Calculations on tetragonal Mn5CuS8 in #119 with r2SCAN-L yield a density of states within about 0.4 eV of the Fermi level of 0.591 states/eV per atom, a spin polarisation near the Fermi level of -43.64 % and a largest spin moment on one atom of 3.720 μB.
Calculations on monoclinic Sc2FeSiSn in #12 with DFT-LDA yield a density of states within about 0.4 eV of the Fermi level of 0.688 states/eV per atom.
With GGA-PBEsol, we obtain for tetragonal Pt5Co3Fe2 in #123 a density of states within about 0.4 eV of the Fermi level of 1.058 states/eV per atom, a spin polarisation near the Fermi level of -49.64 % and a largest spin moment on one atom of 2.898 μB.
Calculations on Pt3RhAl4 in Im-3m with HSE yield a density of states within about 0.4 eV of the Fermi level of 0.357 states/eV per atom.
Calculations on orthorhombic BaTeSeS in #25 with r2SCAN-L yield a density of states within about 0.4 eV of the Fermi level of 0.210 states/eV per atom.
With r²SCAN, we obtain for Ag substituting for W in WP2 in C2/m (10% Ag) a density of states within about 0.4 eV of the Fermi level of 0.351 states/eV per atom.
Calculations on Pb substituting for Ga (PbGa) (next to 8 Ga and 4 Mn) in tetragonal Ga3Mn2 in #83 (1 in 18) with HSE12 yield a density of states within about 0.4 eV of the Fermi level of 0.314 states/eV per atom, a spin polarisation near the Fermi level of -23.47 %, a net spin moment of the cell of 46.92 μB and a largest spin moment on one atom of 4.224 μB.
With r2SCAN+SOC, we obtain for rhombohedral Cu2YMg2Ge2 in #166 a density of states within about 0.4 eV of the Fermi level of 0.201 states/eV per atom.